transition-state theory on optB88-vdW//r²SCAN+rVV10 gives the reaction Hhfac → hfac* + H* (by O-H scission; Hhfac = hexafluoroacetylacetone (enol)) on bare (0001) face of ruthenium (1.01 nm² cell, gas at 10 Pa) (remark: r2SCAN+rVV10 missed its lab check on sticking probabilities; with estimated vibrations) a log10 of the rate constant of the reaction from the adsorbed state in s⁻¹ (250 °C) of 7.0.